Computed values

Compound, Space group, Case, measured, Functional, Remark, Result
Z phase (NbCrN), -, +2.4% biaxial strain in the (001) plane, -, DFT (PBE), -, strain normal to the (001) plane -1.282 %
WNbS3Se, -, nanosheet, -, DFT (PBE), doubtful, work function 5.8 eV
delafossite YCuO2, "R-3m, No. 166", +0.5% uniaxial strain along [0001], -, SevenNet-0 (machine-learned potential), without LO-TO splitting, top optical phonon 683 cm-1
HfGeSi2O8, I-4, -, -, SevenNet-0 (machine-learned potential), -, lowest optical phonon at the zone centre (negative if imaginary) -94.13 cm⁻¹
Pd2NiPtGe4, Pm, -1.6% biaxial strain in the (001) plane, -, DFT (PBEsol), -, lattice constant a 5.519 Å; lattice constant b 3.527 Å; lattice constant c 6.194 Å; density 10.43 g/cm³; mean distance to the nearest neighbour 2.428 Å; shortest distance from Pt to its first shell of neighbours 2.514 Å
NbW3, "Cmmm, No. 65", +3% biaxial strain in the (001) plane, -, DFT (PBEsol), -, volume 17 Å³/atom
Ba2ZrSnO6, "P4/mmm, No. 123", -, -, DFT (PBEsol), -, lattice constant a 4.166 Å; lattice constant c 8.260 Å; density 6.726 g/cm³; mean distance to the nearest neighbour 2.238 Å; shortest distance from Zr to its first shell of neighbours 2.083 Å; longest distance from Zr to its first shell of neighbours 2.083 Å
CaMn2Pb2, "I4/mmm, No. 139", spins alternating (100) planes, -, WC, -, density of states within about 0.4 eV of the Fermi level 0.631 states/eV per atom; largest spin moment on one atom 3.732 μB
ordered PtSi0.75Ge0.25, "Pm, No. 6", +3% biaxial strain in the (001) plane, -, PET-OMAD-S (machine-learned potential), -, "energy relative to the unstrained cell 20.00 meV/atom; mean in-plane stress, positive in tension 6.550 GPa"
MgCoO2, "Pmmm, No. 47", -2% biaxial strain in the (100) plane, -, PET-OMat-S (machine-learned potential), -, volume 10 Å³/atom
Sc2InAlN4, "Cm, No. 8", at 2.5 GPa, -, RPBE, -, hole mass (harmonic mean over directions) 0.505 m_e
Nb3Sn, Pm-3m, +3.6% shear strain between [001] and [110], "unstrained Nb3Sn (A15, Pm-3n): band gap 0 eV (a metal, no gap)", DFT (r2SCAN), -, calculated band gap 0.0 eV
H3InO3, "P21/c, No. 14", -, H3InO3 (Im-3): density 4.4 g/cm³, PBE+D3(BJ), -, density 4.115 g/cm³; mean distance to the nearest neighbour 1.161 Å; lattice constant a 4.845 Å; lattice constant b 9.852 Å; lattice constant c 5.698 Å; β of the conventional cell 100.2 °
TiVSi4, "Amm2, No. 38", "+3.6% biaxial strain in the (001) plane, other dimensions held", -, DFT (PBEsol), -, mean distance to the nearest neighbour 2.537 Å; shortest distance from Ti to its first shell of neighbours 2.631 Å; longest distance from Ti to its first shell of neighbours 2.811 Å
CdSnP2 chalcopyrite, -, -, "band gap 1.16 eV (300 K, reflectance spectra)", PBE+SOC, -, calculated band gap 0.4 eV
PdNiCu4Ga4, P4mm, -, -, PW91, -, energy of formation -0.1 eV/atom